Crystal  System  Method  Remark  Peak cross-section of the O K-edge absorption (1st of 3 peaks) [Mb]  Peak cross-section of the O K-edge absorption (2nd of 3 peaks) [Mb]  Peak cross-section of the O K-edge absorption (3rd of 3 peaks) [Mb]
a-Ga₂O₃  O atom (neighbours Ga at 1.83 Å (which has 4 O), Ga at 1.88 Å (4 O), Ga at 2.01 Å (5 O)), defect-free, quenched sample 4, 1 eV broadening, energy scale calibrated to ZnO's measured peak  r2SCAN with half a core hole  not checked against measurements; a learned potential made the glass  1.28  1.05  0.79